According to PET-OMat-S+D3(BJ) (machine-learned potential), Sc2BiSbTe6 (space group Cm) has a B0 of 41 GPa.
At the vdW-DF2 level, Hf3Fe4Sn (space group R-3m) shows a volume of 16.2 A^3/atom.
At the r²SCAN+D3(BJ) level, Hf2TaTe6 (space group C2/m) shows a ΔEf of -0.75 eV atom⁻¹.
According to HSE06 hybrid DFT, Sr2MgO2I2 (space group C2/m) (+2% (001) biaxial strain) has a volume of 25.7 A^3/atom.
According to HSE06 hybrid DFT, In6N3P2As (space group Pmm2) has an average DOS within approximately ±0.4 eV of the Fermi level of 0.126 states/eV per atom.
According to r2SCAN meta-GGA, Al4NAs3 (space group Amm2) (under 8 GPa) has a distance from Al to its farthest first-shell neighbor of 2.309 Å and a dilatation ΔV/V of -7.527 %.
According to PET-MAD-S 1.6 (machine-learned potential), Cd5SSeTe3 (space group R3m) has a single-crystal elastic constant C44 of 11.60 GPa, a νH of 0.355, a polycrystalline longitudinal elastic wave velocity vl of 3.312 km s⁻¹, a vt (polycrystal) of 1.571 km s⁻¹ and a Debye temperature from elastic wave velocities of 166.0 K.
According to rigid-ion Morse (force field), LiMgFeO3 (space group Imm2) (uniaxial strain ε = +1.5% along [001]) has a total energy per atom referenced to zero strain of 1.408 meV/atom and a uniaxial stress (tension positive) of 3.399 GPa.
At the DFT (PBEsol) level, Mg4Pt2PdIn (space group R-3m) shows a single-crystal elastic constant C33 of 182.3 GPa, a single-crystal elastic constant C44 of 31.67 GPa, a νH of 0.346, a polycrystalline longitudinal elastic wave velocity vl of 4.056 km s⁻¹, a vt (polycrystal) of 1.968 km s⁻¹ and a Debye temperature from elastic wave velocities of 257.9 K.
According to r²SCAN+D3(BJ), C2H2N6O4 (space group P21/c) has a shortest C–neighbor distance in the first coordination shell of 1.085 Å and a distance from C to its farthest first-shell neighbor of 1.443 Å.
According to HSE06 hybrid DFT, KLiMnO2 (space group C2/m) (opposite spins on successive (010) layers) has a magnetization M of 0.00 Bohr magnetons per atom.
At the MACE-MPA-0 (machine-learned potential) level, PdAuSn6 (space group R-3) shows a volume of 25.3 A^3/atom.
At the PBEsol+DMFT level, TiMnPdCd (space group Pmmm) (+1.5% biaxial strain in the (010) plane) shows a largest long-lived d-shell local moment in the paramagnetic state of 2.046 μB and a maximum equal-time d-shell moment of 2.757 μB.
According to r2SCAN meta-GGA, In2Al5As6Sb (space group R3m) has a cell parameter a of 4.137 Å, a c lattice constant of 71.45 Å, a density of 4.401 g/cm^3, a mean nearest-neighbor separation of 2.503 Å, a shortest Sb–neighbor distance in the first coordination shell of 2.645 Å and a distance from Sb to its farthest first-shell neighbor of 2.704 Å.
As measured, HfSi (Pnma) has a formation enthalpy of -34 kcal/mol (298 K, listed as formation energy). At the DFT-LDA level, HfSi (space group F-43m) shows a ΔEf of 0.62 eV atom⁻¹.
At the HSE06 hybrid DFT level, In2Ga3As4Sb (space group R3m) (at the lattice parameters of In2Ga3P4Sb) shows a calculated bandgap of 0.50 eV.
At the BEEF-vdW level, Li2SOH2 (space group Pm) shows a volume of 12.1 A^3/atom.
According to HSE06 hybrid DFT, Cs2ReCl6 (space group Fm-3m) has a largest atomic spin magnetic moment of 2.613 μB.
At the DFT (PBEsol) level, LiF5 (space group I41/amd) shows a CBM effective mass of 0.52 m₀.
According to PET-OMAD-S (machine-learned potential), Ta3WSe6 (space group R3) has a frequency of the lowest Γ-point optical mode (negative values denote imaginary frequencies) of 82.22 1/cm.
According to HSE06+BSE, CdHfO3 (space group R-3) has a BSE refractive index at 589 nm of 2.188.
According to r2SCAN meta-GGA, LaCdPS (space group R-3m) (strained +3.6% in shear between [0001] and [1-100]) has a calculated direct band gap of 1.061 eV.
According to PET-OMat-S (machine-learned potential), NiPtCu12 (space group P-1) has a ΔEf of -0.03 eV atom⁻¹.
According to r2SCAN meta-GGA, CaGdIrPt (space group Amm2) has a magnetization M of 1.75 Bohr magnetons per atom.